{"formula": "(010) Ge2SnTe3 surface", "sg": "Cm", "case": "4.2-Å-thick slab", "xc": "PBE", "remark": "doubtful: it includes the strain energy of another functional's geometry", "specific surface energy [J m⁻²]": 0.15}
{"formula": "(11-20) 2H-AlP surface", "case": "9.7-Å-thick slab", "xc": "PBEsol", "specific surface energy [J m⁻²]": 0.90}
{"formula": "(11-20) CdS2Zn surface", "sg": "R3m", "case": "7.9-Å-thick slab", "xc": "PET-OMat-S (machine-learned potential)", "specific surface energy [J m⁻²]": 0.32}
{"formula": "gupeiite (Fe3Si)", "case": "(110) surface, 7.9-Å-thick slab", "xc": "PBE", "specific surface energy [J m⁻²]": 2.25}
{"formula": "ScAlN2", "sg": "P4/mmm", "case": "(110) surface, 4.3 Å film", "xc": "PBE", "remark": "doubtful: it includes the strain energy of another functional's geometry", "specific surface energy [J m⁻²]": 0.98}
{"formula": "(110) AlGaScTa surface", "sg": "Pmm2", "case": "9.4-Å-thick slab", "xc": "PBE", "remark": "doubtful: it includes the strain energy of another functional's geometry", "specific surface energy [J m⁻²]": 1.34}
{"formula": "(001) Mg4O5Zn surface", "sg": "Immm", "case": "7.4-Å-thick slab", "xc": "PBE", "remark": "doubtful: it includes the strain energy of another functional's geometry", "specific surface energy [J m⁻²]": 2.16}
{"formula": "(001) In surface", "sg": "Im-3m", "case": "9.3-Å-thick slab", "xc": "PBE", "remark": "doubtful: it includes the strain energy of another functional's geometry", "specific surface energy [J m⁻²]": 0.39, "lab value": "In (phase not stated): mean surface energy = 0.674 J/m² (high temperature, printed temperature unit doubtful)"}
{"formula": "(001) In2N3Y surface", "sg": "Immm", "case": "19.9-Å-thick slab", "xc": "PW91", "remark": "doubtful: it includes the strain energy of another functional's geometry", "specific surface energy [J m⁻²]": 1.90}
{"formula": "(11-20) ferroelectric LiNbO3 surface", "case": "7.8-Å-thick slab", "xc": "LDA", "remark": "doubtful: it includes the strain energy of another functional's geometry", "specific surface energy [J m⁻²]": 1.55}
{"formula": "GaAlNP", "sg": "R3m", "case": "(11-20) surface, 7.1 Å film", "xc": "PBE+D3(BJ)", "remark": "doubtful: it includes the strain energy of another functional's geometry", "specific surface energy [J m⁻²]": 0.84}
{"formula": "(100) NbSe8Ta surface", "sg": "P422", "case": "11.8-Å-thick slab", "xc": "PBE", "remark": "doubtful: it includes the strain energy of another functional's geometry", "specific surface energy [J m⁻²]": 0.05}